First-principles data

## AlB2P2As (space group Imm2, No. 44), pressure: 7.5 GPa
PBEsol results
calculated band gap E_g: 0.00 eV